Task: estimate the r2SCAN result for CrRh<sub>4</sub>CuGa<sub>2</sub> [No. 123].
Answer: principal component of the electric field gradient at the copper site 0.17 ×10²¹ V/m², η<sub>Q</sub>(Cu) 0.12, magnitude of the Cu quadrupole coupling constant 0.910 MHz and highest Cu NQR frequency 0.456 MHz

Task: estimate the r²SCAN+rVV10 result for C12H8O10P2W2 [P-1].
Answer: principal component of the electric field gradient at the tungsten site 13.3 ×10²¹ V/m², η<sub>Q</sub>(W) 0.16, principal component of the electric field gradient at the phosphorus site -7.47 ×10²¹ V/m² and η<sub>Q</sub>(P) 0.33

Q: What does r2SCAN give for Mg<sub>6</sub>Rh<sub>2</sub>Pt [No. 136]?
A: The principal component of the electric field gradient at the rhodium site is -1.68 ×10²¹ V/m² and the η<sub>Q</sub>(Rh) is 0.92.

Task: estimate the r²SCAN+U result for RbTiP<sub>2</sub>O<sub>7</sub> [No. 14].
Answer: principal component of the electric field gradient at the rubidium site -3.55 ×10²¹ V/m², η<sub>Q</sub>(Rb) 0.50, magnitude of the Rb quadrupole coupling constant 11.5 MHz, highest Rb NQR frequency 5.97 MHz, principal component of the electric field gradient at the titanium site 6.30 ×10²¹ V/m² and η<sub>Q</sub>(Ti) 0.12

Q: What does r²SCAN+rVV10 give for Ga<sub>3</sub>AsTe<sub>3</sub> [No. 31]?
A: The principal component of the electric field gradient at the arsenic site is -1.65 ×10²¹ V/m², the η<sub>Q</sub>(As) is 0.57, the magnitude of the As quadrupole coupling constant is 12.4 MHz and the highest As NQR frequency is 6.55 MHz.

Q: What does r²SCAN+U give for Mn<sub>5</sub>V<sub>2</sub>O<sub>8</sub>(OH)<sub>4</sub> [No. 12]?
A: The principal component of the electric field gradient at the vanadium site is -1.08 ×10²¹ V/m², the η<sub>Q</sub>(V) is 0.31, the magnitude of the V quadrupole coupling constant is 1.36 MHz, the highest V NQR frequency is 0.289 MHz, the principal component of the electric field gradient at the hydrogen site is 4.14 ×10²¹ V/m² and the η<sub>Q</sub>(H) is 0.01.

Task: estimate the r2SCAN result for TaPt<sub>5</sub>Cu<sub>2</sub> [No. 139].
Answer: principal component of the electric field gradient at the tantalum site -7.78 ×10²¹ V/m², η<sub>Q</sub>(Ta) 0.00, magnitude of the Ta quadrupole coupling constant 596 MHz, highest Ta NQR frequency 128 MHz, principal component of the electric field gradient at the copper site 0.16 ×10²¹ V/m² and η<sub>Q</sub>(Cu) 0.00

Q: What does r²SCAN+rVV10 give for C<sub>17</sub>H<sub>11</sub>Br<sub>2</sub>NO<sub>2</sub> [No. 2]?
A: The principal component of the electric field gradient at the nitrogen site is -7.47 ×10²¹ V/m², the η<sub>Q</sub>(N) is 0.08, the magnitude of the N quadrupole coupling constant is 3.69 MHz and the highest N NQR frequency is 2.85 MHz.

Task: estimate the r2SCAN result for K<sub>4</sub>IO<sub>6</sub> [No. 167].
Answer: principal component of the electric field gradient at the iodine site -1.02 ×10²¹ V/m², η<sub>Q</sub>(I) 0.00, magnitude of the I quadrupole coupling constant 17.0 MHz, highest I NQR frequency 5.11 MHz, principal component of the electric field gradient at the oxygen site 12.1 ×10²¹ V/m² and η<sub>Q</sub>(O) 0.70

Q: What does r2SCAN give for SrRhPdAs<sub>2</sub> [No. 119]?
A: The principal component of the electric field gradient at the arsenic site is 12.7 ×10²¹ V/m², the η<sub>Q</sub>(As) is 0.16, the magnitude of the As quadrupole coupling constant is 95.4 MHz and the highest As NQR frequency is 47.9 MHz.

Task: estimate the r2SCAN result for ScMgHfAg [No. 99].
Answer: principal component of the electric field gradient at the silver site -3.49 ×10²¹ V/m² and η<sub>Q</sub>(Ag) 0.00

Task: estimate the r²SCAN+rVV10 result for C<sub>17</sub>H<sub>22</sub>O<sub>5</sub>S [No. 1].
Answer: principal component of the electric field gradient at the sulfur site -26.7 ×10²¹ V/m², η<sub>Q</sub>(S) 0.63, magnitude of the S quadrupole coupling constant 44.8 MHz and highest S NQR frequency 23.9 MHz